{"formula": "Heusler Fe2MnSi", "xc": "r²SCAN", "stabilisation energy of non-collinear magnetic order with respect to the lowest-energy collinear order [meV per magnetic atom]": 0.0, "noncollinear stabilization energy with the crystal structure held fixed [meV per magnetic atom]": 0.0, "energy gain of noncoplanar order over the lowest coplanar or collinear state [meV per magnetic atom]": 0.0, "energy gain ΔE of the lowest spin order identified, collinear or noncollinear, vs. the candidate's own order [meV per magnetic atom]": 0.0, "resultant moment per magnetic site with spin orientations relaxed [Bohr magnetons]": 0.00, "magnetisation with non-collinear order allowed [T]": 0.00}